First-principles data

ZrPt6Sn (Fm-3m) | r2SCAN | shear elastic modulus 85 GPa | elastic modulus (E) 227 GPa
Zn3RuW4O16 (P2/c) | r2SCAN+U | shear elastic modulus 62 GPa | elastic modulus (E) 167 GPa
MnPd5Hg2 (C2/m) | r2SCAN | shear elastic modulus 41 GPa | elastic modulus (E) 112 GPa
Zr6Sc3C8 (P1) | r2SCAN | shear elastic modulus 134 GPa | elastic modulus (E) 320 GPa
Ag7Te4 (P1) | r2SCAN+rVV10 | shear elastic modulus 14 GPa | elastic modulus (E) 39 GPa
Th2LaKTe4 (R-3m) | PBEsol | shear elastic modulus 16 GPa | elastic modulus (E) 42 GPa
Hf3ScC3N (Pm-3m) | r2SCAN | shear elastic modulus 185 GPa | elastic modulus (E) 439 GPa
TaNi2Na3O6 (C2/m) | r2SCAN+U+rVV10 | shear elastic modulus 77 GPa | elastic modulus (E) 193 GPa
Bi8Ni6Co2Zr2Y8CsTe4 (Pm) | r2SCAN+rVV10 | shear elastic modulus 26 GPa | elastic modulus (E) 66 GPa
Al2ZnRh2Li2Si (P-4m2) | r2SCAN | shear elastic modulus 53 GPa | elastic modulus (E) 140 GPa
Dy2Ca3O6 (C2/m) | r2SCAN | shear elastic modulus 63 GPa | elastic modulus (E) 157 GPa
Ti3MnO7 (P-1) | r2SCAN | shear elastic modulus 77 GPa | elastic modulus (E) 202 GPa
Cs2SrF4 (Pbam) | r2SCAN | shear elastic modulus 11 GPa | elastic modulus (E) 30 GPa
Zr3Hg2C2 (R-3m) | r2SCAN | shear elastic modulus 64 GPa | elastic modulus (E) 164 GPa
InAl3S4 (P2/m) | r2SCAN+rVV10 | shear elastic modulus 16 GPa | elastic modulus (E) 40 GPa
Ba2RbPCl2 (P-3m1) | r2SCAN+rVV10 | shear elastic modulus 15 GPa | elastic modulus (E) 38 GPa